Computed values

| Formula | Space group | Case | Method | Result |
|---|---|---|---|---|
| AgCu15Al4 | P4/mmm | aluminum-site germanium (Ge_Al) (site 2 of 2), x_Ge = 25% | AM05 | DOS within ~0.4 eV of E_F 0.294 states/eV per atom |
| MgIr2In(110) slab | Fm-3m | d_slab = 6.7 Å | GGA-PBEsol | electron work function 4.71 eV |